First-principles data

## bare monoclinic-phase HfO$_{2}$ ($\bar{1}$11) substrate, surface Hf atom (bonded to 6 O and H, and to Si of the adsorbate; 0.8 Å below the adsorbate-free surface's top heavy atom) beside reacted Si2H6 (split into SiH3 (on O) and SiH3 (on Hf)), coverage = 0.76/nm2
HSE06 ΔSCF on r2SCAN+rVV10 geometries results
remark: its lab check passed, but had no case like this; its calibration, in a metal, may not carry over; other products may be lower; less sure for a transition metal in a compound
hafnium 4f7/2 ionisation energy referred to the adsorbate-free surface's vacuum level after calibration against a single measured line: 21.38 eV

## aqueous cleavage of the Si-O bond of Si(CH=CH2)(OH)2-OSiH3 (a cluster model of a low-k film or a silane's monolayer) by F⁻, plus 3 explicit H2O, etchant conc. 1 M, proceeding associatively
LC-ωPBE-D3(BJ)/SMD//B3LYP-D4 results
remark: this method missed its lab check
reactant-complex free energy at 25 °C, referenced to the free reactants: 20.0 kJ/mol
free energy of the Si–F bond-forming transition state TS1 relative to the isolated reactants at 25 °C: 50.9 kJ/mol
Gibbs free energy of the intermediate (adduct) relative to the separated reactants at 25 °C: 42.8 kJ/mol
ΔG of TS2 vs. separated reactants (Si–O cleavage, 25 °C): 69.8 kJ/mol
ΔG(separated reactants → product complex) at 25 °C: 40.0 kJ/mol